Ga-substituted wurtzite Al₀.₆₇Sc₀.₃₃N (16.7% cation-site substitution), (0001)-oriented film at +1% biaxial strain, single Al₂₄Sc₁₆Ga₈N₄₈ special quasirandom structure by DFT (LDA) (remark: not checked against measurements) -> ε_11^S (static, ⊥ c) 10.24, static dielectric constant along c at fixed strain 14.80
Hf(MeCp)(NH2) adsorbed on Hf/N-terminated HfN(100) by rev-vdW-DF2 (remark: the program warned about an electronic state) -> internal Hf-N bond length of the adsorbate 2.18 angstrom
process e⁻ + ZnF(OH) → ZnF + OH⁻ (dissociative attachment, gas phase) by B2GP-PLYP-D3(BJ)//ωB97X-D3(BJ) (remark: not checked against measurements) -> thermodynamic energy threshold E_thr at 0 K 2.36 eV
one chromium atom on an unsupported 1T-phase SnS₂ monolayer with one sulfur vacancy on the upper side by rev-vdW-DF2 on r2SCAN+rVV10 geometries (remark: not checked against measurements; a lower state that displaces an atom of the sheet isn't counted) -> permeation barrier across the sheet, referenced to the lowest-energy site 1.92 eV
HF adsorbate on Ru/Si-terminated RuSi(110) in the CsCl structure by RPBE//rev-vdW-DF2 (remark: the same calculation in rev-vdW-DF2 missed its lab check on binding energies) -> harmonic ΔG_ads at 200 °C, 10 Pa 0.83 eV, harmonic ΔG_ads at 300 °C, 10 Pa 1.01 eV, harmonic ΔG_ads at 400 °C, 10 Pa 1.18 eV
Co(EtCp) adsorbed on Si-terminated CoSi2(111) by rev-vdW-DF2 (remark: this method missed its lab check) -> formation energy referenced to solid Co and gas-phase CH₄ and H₂ 5.00 eV
Zr–Os pair (neutral atoms, isolated), lowest-energy electronic solution found, head-on encounter, energy as E_CM by scalar-relativistic MP2 (remark: not checked against measurements; lacks spin-orbit coupling, which matters here) -> apsis of the collision at 100 eV 1.151 angstrom
model SiOCH: methylated a-SiO₂, 2.8 Si-CH₃ nm⁻², 1.4 OH nm⁻², tris(acetylacetonato)ruthenium adsorbed on a full inhibitor layer of (dimethylamino)trimethylsilane (bound by SiMe3(NMe2) + H* → SiC3H9* + C2H7N; 0.7 per nm²), in-plane cell area 1.45 nm² by r2SCAN+rVV10 (remark: crowded by its periodic images; one patch of a glass that a learned potential made; the slab may have a lower form) -> shortest adsorbate–surface O–H distance (O of the adsorbate, H of the surface) 2.59 angstrom, z-position of the precursor Ru relative to the top heavy atom of the undisturbed layer 0.4 angstrom, net QTAIM (Bader) charge of the adsorbed species 0.00 e